DFT results

[rev-vdW-DF2] *AlH(CH₃)₂ decomposition to *AlH(CH₃) + *CH₃ over the Al-terminated (100) facet of RuAl already covered by 22.3 Ru adatoms per nm², 1.07 nm² cell (remark: the layer has a lower arrangement that the search missed; the program warned about an electronic state; the layer is metastable; further bonds break past the saddle): magnitude of the transition state's imaginary frequency (rigid slab) = 107 cm-1, net Bader charge on the adsorbate in the transition state = 0.71 e, zero-point correction to the forward barrier = -0.03 eV